Formula  Case  Method  Remark  ETS(covered) − ETS(clean), both relative to the gas phase [eV]
dissociation of adsorbed CH3CH2I into adsorbed CH3CHI and H on Cl-precovered Mo(110) (8.9 Cl atoms per nm²)  cell cross-section 1.12 nm^2  optB88-vdW//rev-vdW-DF2  the same calculation in rev-vdW-DF2 missed its lab check on clean surfaces' barriers; the layer rearranges into a higher form than its reference, and a lower one may exist; the clean surface's value is doubtful; it binds differently on the clean surface  2.58